First-principles data

r2SCAN+rVV10 with HSE06 band edges gives the perovskite YScO3(100)/orthorhombic YFeO3(100) heterojunction a valence band offset Ev(YScO3) − Ev(YFeO3) of -0.662 eV and a conduction band offset Ec(YScO3) − Ec(YFeO3) of 2.01 eV.
r2SCAN+rVV10 with HSE06 band edges predicts that the monoclinic Al2O3(100)/cubic CdS(100) heterojunction has a valence band offset Ev(Al2O3) − Ev(CdS) of -1.86 eV and a conduction band offset Ec(Al2O3) − Ec(CdS) of 2.67 eV.
r2SCAN+rVV10 with HSE06 band edges predicts that P212121 KAs(001) on Pm-3m BaSnO3(100) has a valence band offset Ev(KAs) − Ev(BaSnO3) of 2.57 eV and a conduction band offset Ec(KAs) − Ec(BaSnO3) of 1.33 eV.
r2SCAN+rVV10 with HSE06 band edges gives the monoclinic Ba2ZnO3(001)/tetragonal Rb2HgO2(001) heterojunction a valence band offset Ev(Ba2ZnO3) − Ev(Rb2HgO2) of 0.662 eV and a conduction band offset Ec(Ba2ZnO3) − Ec(Rb2HgO2) of 1.74 eV.
r2SCAN+rVV10 with HSE06 band edges predicts that the monoclinic Ba3As14(010)/tetragonal CuGaSe2(110) heterojunction has a valence band offset Ev(Ba3As14) − Ev(CuGaSe2) of -0.392 eV and a conduction band offset Ec(Ba3As14) − Ec(CuGaSe2) of 0.00211 eV.
r2SCAN+rVV10 with HSE06 band edges gives the orthorhombic Ag2SO4(011)/cubic SrTiO3(110) heterojunction a valence band offset Ev(Ag2SO4) − Ev(SrTiO3) of -0.561 eV and a conduction band offset Ec(Ag2SO4) − Ec(SrTiO3) of -0.734 eV.
r2SCAN+rVV10 with HSE06 band edges gives the orthorhombic Sr2Si(001)/hexagonal ZnO(11-20) heterojunction, lattice match 2 a valence band offset Ev(Sr2Si) − Ev(ZnO) of 2.51 eV and a conduction band offset Ec(Sr2Si) − Ec(ZnO) of 0.778 eV.
r2SCAN+rVV10 with HSE06 band edges predicts that the rhombohedral KLaO2(0001)/hexagonal MoSe2(0001) heterojunction has a valence band offset Ev(KLaO2) − Ev(MoSe2) of 0.366 eV and a conduction band offset Ec(KLaO2) − Ec(MoSe2) of 4.09 eV.